According to RPBE ΔSCF on r2SCAN+rVV10 geometries, a surface Ru atom (bonded to 6 Al and 4 Ru, and to O of the adsorbate; level with the adsorbate-free surface's top heavy atom; one of 2 alike) beside intact adsorbed OH on bare RuAl(110) (coverage 1.00 per nm²) (remark: its lab check passed, but had no case like this) has a Ru 3d5/2 relative binding energy (substrate line set to zero) of -0.03 eV.